Computed values

PBEsol predicts that a single W adatom on the Ru(0001) surface whose outermost layer is one-quarter Ge (remark: the added element's arrangement is assumed) has a shortest interatomic distance to Ru at the top of the lowest hopping barrier of 2.23 Å, a height h at the TS of the most favorable hop, above the top atom of the clean surface of 1.51 Å, a Bader charge at the saddle point for the most favorable hop of 0.42 e and an abs(m_s) of the adatom from Hirshfeld partitioning, saddle point of the lowest-barrier hop of 0.00 Bohr magnetons.